formula	symmetry	method	calculated density [g/cc]	ΔE vs. competing phases [meV/atom]	atomization energy per atom [eV per atom]	DOS at the Fermi level [per eV per atom]
ScPdGe	P-62m	r2SCAN	7.25	-62	4.98	0.59